When AgAuCd₆ (No. 166) is calculated with DFT (PBE) (remark: doubtful), the near-Fermi-level density of states (DOS, window half-width ≈ 0.2 eV) is 0.288 states/eV per atom.

When NdCrB4 (Pbam) is calculated with DFT (PBE), the lattice parameter a is 6.041 angstrom, the unit-cell parameter b is 11.68 angstrom and the cell parameter along the c axis is 3.546 angstrom.

Experimentally, Co (Fm-3m) has a saturation moment per atom of 1.7 μB (close-packed cubic). When face-centered cubic cobalt is calculated with r2SCAN meta-GGA, the total magnetic moment per atom is 1.83 μ_B/atom.

We ran rev-vdW-DF2 on CdCl2-type NiCl2 (R-3m) (remark: without LO-TO splitting) and found that its top zone-centre optical mode is 261 cm^-1.

When AgGa₂Ge₂Mg (No. 156) is calculated with DFT (PBEsol), the near-Fermi-level density of states (DOS, window half-width ≈ 0.2 eV) is 0.363 states/eV per atom.

In experiments on Mn (cubic, I-43m), the bulk modulus is 125 GPa (293 K, adiabatic). We ran SevenNet-0 (machine-learned potential) on manganese (No. 225) and found that its K0 is 253 GPa.

We ran vdW-DF-cx on Al₃CoIrNi (No. 156) and found that its total magnetic moment per atom is 0.00 μ_B/atom.

Experiment gives CuI (F-43m) a hole mass of 1.4 m_e (from emission band temperature shift, exciton-electron collision emission). We ran r2SCAN+D3(BJ) on gamma-copper(I) iodide and found that its direction-averaged hole mass mh (harmonic mean) is 0.479 mₑ.

When CoFe (P21/m) is calculated with optB88-vdW (remark: doubtful), the Fermi-surface average of vF is 3.025 10⁵ m/s.

When an ultrathin sheet of BiSbSeTe₂ is calculated with DFT (PBEsol), the computed band-gap energy is 0.68 eV.

When Ge₂TiZr (No. 166) (-0.8% uniaxial strain along [0001]) is calculated with revTPSS, the near-Fermi-level density of states (DOS, window half-width ≈ 0.2 eV) is 0.254 states/eV per atom.

When BaN₈Si₄Sr₃ (No. 8) (+1.5% biaxial strain in the (001) plane) is calculated with CHGNet 0.3.0 (machine-learned potential), the atomic volume is 14.6 Å3/atom.